DFT results

1. organosilicate glass (SiCOH) in porous form (methyl:Si = 2:3, cell formula Si₂₇C₁₈O₄₅H₅₄), reaction Si-CH3 + HBr → Si-Br + CH4 of one molecule with one Si-CH3 bond, at one 1.84 Å bond picked as typical, with the attacked Si bonded to 3 O and 1 C, and the leaving C to 3 H and 1 Si at angles of 110°, 111° and 111° to the bond, with the molecule beside it, before it reacts: r2SCAN+rVV10 (remark: the glass is a bond-switching model) distance between the attacked Si and the leaving C 1.83 Å, distance of the molecule's bromine atom from the attacked silicon atom 4.23 Å, distance d(Br–H) between the molecule's Br and the H being transferred 1.45 Å, r(leaving C···transferred H) 3.08 Å
2. OSG (SiCOH) with one methyl group per three Si atoms (modeled as Si₃₀C₁₀O₅₅H₃₀), reaction Si-CH3 + CH3OH → Si-OCH3 + CH4 of one molecule with one Si-CH3 bond, at one 1.83 Å bond picked as typical, with the attacked Si bonded to O at 1.61, O at 1.63, O at 1.65 and C at 1.83 Å, and the leaving C to 3 H and 1 Si at angles of 110°, 111° and 112° to the bond, with the molecule beside it, before it reacts: r2SCAN+rVV10 (remark: the glass is a bond-switching model) distance between the attacked Si and the leaving C 1.83 Å, distance of the molecule's oxygen atom from the attacked silicon atom 6.03 Å, distance d(O–H) between the molecule's O and the H being transferred 0.97 Å, r(leaving C···transferred H) 3.85 Å